First-principles data

r2SCAN+rVV10 predicts that the (112) face of cristobalite-like germanium(IV) selenide [I4̄2d] has a surface energy of 0.50 J/m2.